Computed values

Formula  Symmetry  Case  Theory  Remark  Result
Al8P4As3Sb  P3m1  -  r2SCAN+rVV10  -  formation energy -0.6 eV per atom
RbCu3TeSe  P3m1  -  MACE-MPA-0 (machine-learned potential)  -  volume 30 Å³ per atom
lithium cadmium iodide (Li2CdI4)  Cmmm  -  DD-RSH-CAM  -  calculated band gap 4.1 eV
lanthanum zinc oxide (La2ZnO2)  I4/mmm  -  hybrid DFT (HSE06)  -  volume 22 Å³ per atom
cadmium tin selenide (CdSnSe2)  P4/mmm  -  DFT (LDA)  -  density of states within about 0.2 eV of the Fermi level 0.199 states/eV per atom; mean Fermi velocity 7.317 10⁵ m/s
hafnium zirconium nitride (Hf2ZrN2)  R-3m  -  rev-vdW-DF2  -  density of states within about 0.2 eV of the Fermi level 0.381 states/eV per atom
V4Rh  I4/m  -  hybrid DFT (HSE06)  -  lowest optical phonon at the zone centre (negative if imaginary) 171.7 cm⁻¹
scandium gallium aluminum nitride (Sc2GaAlN4)  C2/m  -  AM05  doubtful  mean electron effective mass 0.43 electron masses
ordered Ba0.5Sr0.5F  R-3m  in the BaCaF2 lattice  SOGGA  -  calculated band gap 0.0 eV
ZrTiGe2  P2/m  -  hybrid DFT (HSE06)  -  calculated band gap 0.0 eV
Zn2TaN3  Cmc21  -  DFT (r2SCAN)  -  formation energy -0.7 eV per atom
Cu2GaBTe4  I-4  -  SCAN  doubtful: it includes the strain energy of another functional's geometry  formation energy -0.1 eV per atom
Mo3W  Pm-3n  -  AM05  -  density of states within about 0.4 eV of the Fermi level 0.629 states/eV per atom
MnTeF  P3m1  -  DFT (LDA)  not the ground state  lowest optical phonon at the zone centre (negative if imaginary) 118.2 cm⁻¹
ScAu4In  Cmmm  -  DFT (r2SCAN)  -  formation energy -0.5 eV per atom
tungsten titanium nitride (W3TiN4)  Pm  -  DFT (PBEsol)  -  formation energy -0.6 eV per atom
lithium yttrium sulfide (LiYS2)  I4_1/amd  -  hybrid DFT (HSE06)  -  calculated smallest direct gap 2.940 eV
W-Co-Pt compound WCoPt  Imm2  +2% axial strain in the [010] direction  hybrid DFT (HSE06)  -  volume 14 Å³ per atom
Na6OSe2  P-3m1  -  r2SCAN+D4  -  lowest optical phonon at the zone centre (negative if imaginary) -59.62 cm⁻¹; mean electronic relative permittivity 3.853; long-wavelength refractive index (mean over directions) 1.963; birefringence (extraordinary less ordinary index) 0.024
beryllium selenide (BeSe2)  C2/m  -  DFT (r2SCAN)  doubtful  formation energy -0.2 eV per atom
Cs4RbCuO2Te  P4/mmm  in the Cs4RbCuO2Se lattice  DFT (r2SCAN)  doubtful  static dielectric constant 9
CaLaNi  I4mm  -  DFT (r2SCAN)  -  volume 28 Å³ per atom
yttrium gold selenide (YAuSe2)  C2/m  -  DFT (PBEsol)  -  bulk modulus 50 GPa
Sc-Zn-Ga-Al compound ScZnGaAl  Pmmm  -  HISS  -  calculated band gap 0.0 eV
ZnHg4S2Te3  R3m  -  PET-OMat-S (machine-learned potential)  -  elastic constant C44 13.60 GPa; Poisson's ratio (Hill average) 0.327; longitudinal speed of sound in a polycrystal 2.949 km/s; transverse speed of sound in a polycrystal 1.495 km/s; elastic Debye temperature 158.2 K
ordered AlAs0.25P0.75  Pmm2  -  hybrid DFT (HSE06)  -  calculated smallest direct gap 2.125 eV
yttrium manganese silicide (YMnSi)  P4/nmm  in the LaMnSi lattice  r2SCAN+D3(BJ)  -  lowest optical phonon at the zone centre (negative if imaginary) 72.12 cm⁻¹
Sn2PdTeS4Se  P1  -  r2SCAN+D3(BJ)  -  density 5.311 g/cm³; mean distance to the nearest neighbour 2.483 Å; lattice constant a 6.387 Å; lattice constant b 6.399 Å; lattice constant c 6.976 Å; mean distance from the Sn site to its 6 nearest neighbours 2.647 Å
Sc2SbBi  P6_3/mmc  1.5 GPa  vdW-DF-cx  without LO-TO splitting  highest zone-center phonon frequency 253 cm⁻¹
Ag2ZnI4  I-4  -  r2SCAN+SOC  -  calculated smallest direct gap 2.276 eV
Ca8N2P2TeSe  Amm2  -  DFT (LDA)  -  calculated band gap 0.5 eV
indium aluminum gallium nitride (InAl3Ga2N6)  Cm  -  PET-OMAD-S (machine-learned potential)  -  volume 11 Å³ per atom